DFT results

gaseous Hf(SH)3, name: tris(sulfanyl)hafnium; ωB97X-D3(BJ); shortest Hf–S bond length (central atom to ligand): 2.408 Å; maximum Hf–S distance (central atom to ligand): 2.423 Å; smallest sulfur–hafnium–sulfur angle: 118 °; maximum bond angle θ(S-Hf-S): 121 °